Simulation summary

RuRhCo2 (P4/mmm) by GGA-PBE -> lowest zone-center optical phonon frequency (negative if imaginary) 121.7 1/cm
SrNi2As2 (I4/mmm) by GGA-PBE -> DOS near EF (about ±0.4 eV) 0.659 states/eV per atom